Computed values

Within PBE, C40 CrSi₂ [P6₂22] (remark: doubtful: it includes the strain energy of another functional's geometry) is found to have an E_form of -0.35 eV per atom. As measured, it has a formation enthalpy of -23.1 kcal/mol (298 K).